Calculated properties

We ran transition-state theory with Eckart tunneling on ωB97M-V//ωB97X-D3(BJ) on Rh(C2H4)2Cp + CH3SH → Rh(C2H4)2(CH3S) + CpH (gas phase) (remark: this method missed its lab check on rates; part of the path wasn't followed, so the barrier may be higher) and found that its log10 of the per-collision reaction probability at 100 °C in the high-pressure limit is -21.3, its log10 of the per-collision reaction probability at 200 °C in the high-pressure limit is -18.0, its log10 of the per-collision reaction probability at 300 °C in the high-pressure limit is -15.7 and its log10 of the per-collision reaction probability at 400 °C in the high-pressure limit is -14.2.
When interstitial H in amorphous In-Ti oxide (In:Ti = 5:1) (mean over O sites bonded to 3 In + 1 Ti) is calculated with r²SCAN (remark: a learned potential made the glass; not checked against measurements), the energy relative to the mean O site, charge state +1 is 0.16 eV.
When interstitial O near the interface of SiO2 on 4H-SiC(1-100) (5.5 Å into the 4H-SiC from interface 2, bonded to 1 C + 1 Si at charge 0, bonded to 4 Si at charge -2) is calculated with HISS (remark: one site in one model; a metastable level in HSE06; its depth differs with its charge; the same calculation in HSE06 missed its lab check), the (-1/-2) charge transition level above the VBM of 4H-SiC is 1.95 eV.
We ran PBEsol on r2SCAN geometries on vacancy-assisted Fe migration in NbB2 (P6/mmm) (on Nb's site, paired with a vacancy of Nb) (remark: the same calculation in r2SCAN missed its lab check; an upper bound) and found that its diffusion activation energy at constant vacancy concentration is 4.83 eV.
We ran rev-vdW-DF2 on the band of the bend of OH bonded to Si (mixed with the Si-O stretch of OH bonded to Si; one mode per cell) at the reacting site after the step O-HfCl3* + H2Se → O-HfCl2(SeH)* + HCl (earlier: HfCl4 binds at O-H and loses Cl as HCl) on α-cristobalite SiO2(101) with 4.9 single silanols per nm² (1.6 nm² cell) (remark: such values missed their lab check in r2SCAN+rVV10; the product may have lower forms) and found that its ω_harm is 987 1/cm.
We ran transition-state theory with Eckart tunneling on ωB97M-V//ωB97X-D3(BJ) on the gas-phase oxidative addition of CH3OH to the acetylacetonate complex Ir(C2H4)(acac), yielding IrH(C2H4)(CH3O)(acac) (acac: acetylacetonate) (remark: this method missed its lab check on rates; overstated, as the saddle lies below the reactants; may be far slower at low pressure) and found that its log10 of the per-collision reaction probability at 100 °C in the high-pressure limit is -0.1, its log10 of the per-collision reaction probability at 200 °C in the high-pressure limit is -0.9, its log10 of the per-collision reaction probability at 300 °C in the high-pressure limit is -1.7 and its log10 of the per-collision reaction probability at 400 °C in the high-pressure limit is -2.2.
When Ni substituting for Mo in MoC (P-6m2) is calculated with optB86b-vdW on r2SCAN geometries (remark: not checked against measurements), the defect formation energy of dissolved Ni, chemical potentials fixed by bulk Ni and bulk Mo is 3.02 eV.
We ran LAK on r2SCAN geometries on an O atom (bonded to 2 Ga at 1.81 to 1.86 Å) in amorphous InGaZnO_x (In/Ga/Zn molar ratio 1/2/1) (defect-free, quenched sample 8) (remark: such values missed their lab check; a learned potential made the glass) and found that its C_Q(¹⁷O) is 4.49 MHz.
When the rearranged defect that began as N on Al's site in Ni5Al3 (Cmmm) (begun on the 4j Al site, with the a axis shorter than b) is calculated with LAK + defect scattering theory (remark: not checked against measurements; a host atom left its site as it relaxed), the isotropic average of the dilute-limit defect resistivity per at.% is 53.7 μΩ cm per at.%.
We ran HSE on C substituting for In in InP (charge -1, C relaxed off the site) (remark: rough, as its electronic state depends on the k-points) and found that its interatomic distance from C to each of its 3 nearest P among the neighbours of C and of its original site is 1.83 Å, its C–P stretching force constant for the 3 nearest P atoms among the neighbors of C and of its initial site is 10.4 eV/Å², its C–P distance (4th nearest P among the neighbors of C and of its original site) is 3.27 Å and its longitudinal spring constant between carbon and its 4th nearest phosphorus atom among the neighbors of its relaxed and initial positions is 0.4 eV/Å².
When an adsorbed H atom on Rh(211) in the presence of preadsorbed ethylcyclopentadienyl (1.7 nm⁻²) (1.78 nm² cell) is calculated with r2SCAN+rVV10//rev-vdW-DF2 (remark: the same calculation in rev-vdW-DF2 missed its lab check on clean surfaces; the slab's lower magnetic state isn't used; the clean surface's cell may differ in width), the change in adsorption energy relative to the clean surface (positive = weaker binding) is 0.06 eV.
When SiH2I2 adsorbed on Si-terminated Mo3Si(110) precovered with 3.7 N(CH3)2 per nm² (1.35 nm² cell) is calculated with optB88-vdW//rev-vdW-DF2 (remark: the same calculation in rev-vdW-DF2 missed its lab check on clean surfaces; the layer rearranges into a higher form than its reference, and a lower one may exist; the search may have missed a lower arrangement of the layer), the adsorbate binding energy (negative = attractive) is -1.28 eV.
When gaseous NiCl2(OMe2) (name: dichloro(dimethyl ether)nickel) is calculated with binary-encounter-Bethe (BEB) theory on G0W0 levels//ωB97X-D3(BJ) (remark: not checked against measurements), the total ionisation cross section σ_ion for 100 eV electrons is 16.9 Å², the total ionisation cross section σ_ion for 200 eV electrons is 14.2 Å², the total ionisation cross section σ_ion for 500 eV electrons is 8.80 Å² and the total ionisation cross section σ_ion for 1000 eV electrons is 5.48 Å².
We ran HSEsol on Li on Be's site next to Li on Be's site in wurtzite BeO (P63mc) (in its lowest form at each charge) (remark: not checked against measurements) and found that its relaxation volume of the defect with charge 0 is 11.0 Å^3, its biaxial strain coefficient of the formation energy, (001) plane, tensile strain positive, charge state q = 0 is -206 meV/%, its minimum ∂E_form/∂ε over orientations, uniaxial tension along [100] with lateral relaxation, charge state 0 is -150 meV/% and its highest slope of formation energy vs. tensile strain among defect orientations, uniaxial stress along [100], charge 0 is 37 meV/%.
We ran BEEF-vdW on rescaled rev-vdW-DF2 geometries on interstitial B in the subsurface of Si-terminated PtSi(011) (axes b < a < c, 1.3 B atoms/nm², most stable site 2.37 to 4.73 Å deep) (remark: the same calculation in rev-vdW-DF2 missed its lab check on pure metals; a host atom moved far off its site; reference state: metastable, as a structure with a displaced host atom lies lower) and found that its ΔE relative to on-surface B is 0.72 eV.
When a Zn atom (bonded to 4 O; 3.93 Å from the defect) at an O vacancy with one H 2.9 Å away (charge -1; as H on metal; the missing O was bonded to 1 In and 3 Zn; the metals nearest to the vacant site are Zn at 1.5 Å, Zn at 1.6 Å, Zn at 1.9 Å, In at 2.7 Å and In at 2.9 Å) in In-Zn-O in the amorphous phase (In:Zn at. ratio 1:2) is calculated with r²SCAN (remark: such values missed their lab check; a learned potential made the glass; metals trap two of the electrons, and in HSE06 such forms are almost never as stable as charge +1), the ⁶⁷Zn quadrupole coupling constant (C_Q) is 29.3 MHz and the quadrupole asymmetry parameter η is 0.48.
We ran ωB97X-D3(BJ) on gas-phase abstraction from Al(C2H5)3 by atomic fluorine to form Al(CH3CH)(C2H5)2 and HF and found that its Δ_rS(298 K, 1 bar) is 25.1 J/(mol K) and its zero-point vibrational energy contribution to the heat of reaction is -8.4 kJ/mol.
When the O atom (of those within 4 Å) whose 1s level changes most at an O vacancy (charge +2) in amorphous InGaZnO_x (In/Ga/Zn molar ratio 3/1/1) is calculated with r2SCAN with half a core hole (remark: such values missed their lab check; a learned potential made the glass; some sites aren't minima in HSE06; some sites include a lasting rearrangement of the glass), the 1σ scatter in the centre of gravity of the oxygen K-edge absorption among 34 sites is 0.34 eV, the mean O K-edge centroid energy for O bonded to 2 In, 1 Ga and 1 Zn (5 sites, 528–548 eV window, 1 eV broadening, calibrated against the experimental ZnO peak) is 538.51 eV, the O K-edge XAS centroid (528–548 eV, 1 eV broadening, calibrated to the measured ZnO peak, averaged over the 4 O sites bonded to 3 In) is 538.19 eV, the O K-edge XAS centroid (528–548 eV, 1 eV broadening, calibrated to the measured ZnO peak, averaged over the 4 O sites bonded to 4 In) is 538.08 eV and the mean O K-edge centroid energy for O bonded to 1 In, 1 Ga and 1 Zn (5 sites, 528–548 eV window, 1 eV broadening, calibrated against the experimental ZnO peak) is 538.83 eV.
When La on Al's site next to interstitial Cu in α-Al2O3 (R-3c) (charge +3, spin 1, about C1 symmetry, nucleus: Cu with 6 O at 1.87 to 1.93 Å and 1 Al at 2.27 Å, part of the defect and with the most spin) is calculated with r2SCAN on HSE06 geometries (remark: not checked against measurements), the ⁶³Cu quadrupole coupling constant C_Q is 12.6 MHz.
We ran optB86b-vdW on r2SCAN geometries on Ni solute in Ta (P42/mnm) (remark: the same calculation in r2SCAN missed its lab check; this route is in doubt) and found that its activation energy for interstitial diffusion at equilibrium, referenced to the most stable site is 2.78 eV.
When oxygen vacancy in amorphous Ga–Zn–O (Ga:Zn = 5:1) (32 sampled sites that can trap electrons, Fermi level at the conduction band minimum) is calculated with HSE06 (relaxed in HSE06) (remark: a learned potential made the glass; not checked against measurements), the fraction of sites with stable charge state +2 is 6 %.
We ran r²SCAN on a freestanding 0.63-nm-thick (10-11)-oriented thin film of Re (P63/mmc) (6 atomic layers, both faces Re-terminated and cut 0.35 Å above the next layer, 300 K, current along [11-2-3]) (remark: not checked against measurements) and found that its conductance per unit width in the ballistic limit (Fermi energy shifted by -0.2 eV) is 7.86 G₀/nm, its conductance per unit width in the ballistic limit (Fermi energy shifted by -0.1 eV) is 6.89 G₀/nm, its conductance per unit width in the ballistic limit (Fermi energy shifted by +0.1 eV) is 6.65 G₀/nm and its conductance per unit width in the ballistic limit (Fermi energy shifted by +0.2 eV) is 7.91 G₀/nm.
We ran DD-r2SCAN on a vacancy–Sn defect pair (V_Ga–Sn_Ga) in GaAs (net spin 2 μB at charge 0 and 1 μB at charge -1) and found that its mass-weighted displacement ΔQ between charge states 0 and -1 is 3.20 amu^½ Å and its maximum displacement of any atom between the q = 0 and q = -1 geometries is 0.18 Å.
We ran rev-vdW-DF2 on CH3CH2OH adsorbed on Ru(0001) precovered with 3.1 Me-amd per nm² (1.59 nm² cell, Me-amd: N,N'-dimethylacetamidinate) and found that its q_ads (Bader) is -0.10 e, its adsorbate-induced work function change is 0.09 eV and its ω_max of the adsorbate (harmonic) is 3223 1/cm.